Calculations on a neutral O vacancy defect (Vac_O) in trigonal MnPd2O6 (P-31m) (pure-element reservoirs, 27-atom supercell) with DFT (PBEsol) (remark: doubtful: it includes the strain energy of another functional's geometry) yield a formation energy of 2.0 eV. Calculations on H replacing O (H_O) in anatase titanium dioxide (dopant: H, 12.5%) with PBEsol+U yield a net μ_spin per cell of 0.962 μ_B and a highest spin moment of any atom of 0.425 μ_B. Calculations on BeCu (Pm-3m) with r2SCAN+D4 (remark: doubtful: it includes the strain energy of another functional's geometry) yield a formation enthalpy of -0.1 eV per atom. With vdW-DF-C09, we obtain for the (10-11) surface plane of rhombohedral Pt3Ag2 (R-3m) (4.8 Å thick film) (remark: doubtful: it includes the strain energy of another functional's geometry) a surface energy σ of 2.2 J/m². With PET-OMat-S (machine-learned potential), we obtain for Au replacing Ag (Au_Ag) in tetragonal Zr2AgSe4 (I41/amd) (on 1 of 4 sublattice sites) a ΔE_sub of 0.4 eV. Calculations on the (11-20) surface plane of rhombohedral BaLa2Co (R-3m) (8.1 Å thick film) with DFT (r2SCAN) yield a density of states within about 0.2 eV of the Fermi energy of 1.343 states/eV per atom. With LDA (VWN), we obtain for a neutral vanadium antisite on the Zn site in rhombohedral V2ZnN (R-3m) (28 atoms/cell) a density of states within about 0.4 eV of the Fermi energy of 0.638 states/eV per atom. With N12, we obtain for the (11-20) surface plane of rhombohedral Sr2LaRh (R3m) (10.4 Å thick film) a density of states within about 0.2 eV of the Fermi energy of 0.900 states/eV per atom. With r2SCAN+D3(BJ), we obtain for a neutral Ge antisite on the Au site (Ge_Au) (next to 1 Au and 2 Ge) in orthorhombic Ba2Au3Ge (Pmm2) (24 atoms/cell) a density of states within about 0.4 eV of the Fermi energy of 0.474 states/eV per atom. Calculations on triclinic ZnPS3 (P-1) with HSE06+D3 yield a cell volume per atom of 22 Å3/atom. With WC, we obtain for a neutral Cu vacancy defect (Vac_Cu) (site 2 of 3) in rhombohedral ZrCu9In2 (R-3m) (pure-element reservoirs, 36-atom supercell) (remark: doubtful: it includes the strain energy of another functional's geometry) a formation energy of 1.5 eV. With r2SCAN+SOC, we obtain for a neutral Pt vacancy (next to 11 Pt and 1 Te) in Pt8Te (I4/mmm) (27-atom cell, Pt-rich) (remark: doubtful: it includes the strain energy of another functional's geometry) a formation energy of 0.5 eV. Calculations on the (11-20) surface plane of rhombohedral Cd2Zn3S2Se3 (R3m) (8.0 Å thick film) with DFT (PBEsol) yield an ionization potential (IP) of 5.8 eV. Calculations on the (100) surface of SrCaGe (P4/nmm) (12.2 Å film) with HISS yield an electron affinity χ of 2.6 eV. Calculations on the (010) surface plane of orthorhombic Cd2STe (Pmc21) (7.5 Å thick film) with hybrid DFT (HSE06) yield an average nearest-neighbour interatomic distance of 2.618 Å, a slab thickness between the outermost nuclei of 5.609 Å and a minimum interatomic distance of 2.558 Å. Calculations on a neutral Cu vacancy in NbVCu2Ge4 (P4mm) (32-atom cell, from the pure elements) with DFT (r2SCAN) yield a formation energy of 0.6 eV. With DFT (r2SCAN), we obtain for RuPdGaAl (F-43m) a cell length a of 6.027 Å. With rVV10, we obtain for a sheet of MoO2Cl2 (Cc) (1 layer) a cleavage energy E_cl of 0.2 J/m². Calculations on a film, in (111) orientation, of titanium trialuminide (approximately 11 Å thick, with Pt on the outermost Al sites) with DFT (LDA) yield an E_vac − E_F of 4.8 eV. Calculations on the neutral H interstitial (H_i) in monoclinic Be2La2O5 (C2/c) (36 atoms/cell) with hybrid DFT (HSE06) yield a calculated width of the largest electronic gap close to E_F of 4.744 eV, a calculated electronic gap between occupied and empty levels of 0.998 eV, a net μ_spin per cell of 1 μ_B and a highest spin moment of any atom of 0.148 μ_B. Calculations on orthorhombic BaCaMg2P2H2 (Imma) with AM05 yield a calculated band-gap energy of 1.3 eV. With DFT (LDA), we obtain for the (110) surface plane of tetragonal Sc3BiTe2 (I4/mmm) (8.8 Å thick film) an E_vac − E_F of 3.7 eV. With hybrid DFT (HSE06), we obtain for monoclinic Ga3Al2PAs4 (Cm) a minimum interatomic distance of 2.375 Å. With MACE-MPA-0 (machine-learned potential), we obtain for triclinic ScPd4Au5 (P-1) a formation enthalpy of -0.4 eV per atom. Calculations on monoclinic MnCoPt2Ni2 (P2/m) with DFT (PBEsol) (remark: without LO-TO splitting) yield a maximum zone-center phonon frequency (no LO-TO splitting) of 284 cm-1. Calculations on a neutral Ga vacancy defect (Vac_Ga) (site 1 of 2) in tetragonal MgGa3 (I4/mmm) (36-atom simulation cell, Mg-rich chemical potentials) with hybrid DFT (HSE06) (remark: doubtful: it includes the strain energy of another functional's geometry) yield a formation energy of 0.2 eV. With DFT (PBEsol), we obtain for a neutral Sc vacancy defect (Vac_Sc) (12-fold site) in monoclinic Sc5NCl8 (C2/m) (pure-element reservoirs, 28-atom supercell) (remark: doubtful) a formation energy of 2.1 eV. With DFT (PBEsol), we obtain for Sn replacing Al (Sn_Al) in Nb4AlC3 MAX phase (dopant: Sn, 25%) a density of states within about 0.4 eV of the Fermi energy of 0.331 states/eV per atom. Calculations on the (110) surface of Mn2Au3Al (P4mm) (4.8 Å film) with DFT (PBEsol) yield an E_vac − E_F of 4.8 eV. With hybrid DFT (HSE06), we obtain for a neutral Pd antisite on the Al site (Pd_Al) in hexagonal Ta2PdAl3 (P63/mmc) (36 atoms/cell) a density of states within about 0.4 eV of the Fermi energy of 0.358 states/eV per atom. With MS-B86bl, we obtain for Br replacing Se (Br_Se) (site 3 of 3) in rhombohedral Cd4Se3Te (R3m) (on 1 of 12 sublattice sites) (remark: doubtful: it includes the strain energy of another functional's geometry) a ΔE_sub of 0.7 eV. With DFT (LDA), we obtain for cubic La6Sn2NO (Fm-3m) a density of states within about 0.4 eV of the Fermi energy of 0.810 states/eV per atom.